First-principles data

Q: What does r2SCAN give for cubic quadruple perovskite SrMn7O12?
A: The total magnetic moment per atom is 1.35 μ_B/atom.